Computed values

Formula, Case, Functional, Remark, "Log10 of the reaction probability per collision from the gas (300 °C, if the layer doesn't block it)"
HCHO(a) → CH2(a) + O(a) on the Mo(110) surface with a preadsorbed iodine density of 6.2 atoms/nm², periodic surface cell of 1.12 square nanometres, harmonic transition-state theory on rev-vdW-DF2, this method missed its lab check on clean surfaces' barriers; any barrier to entering the layer is left out, 0.0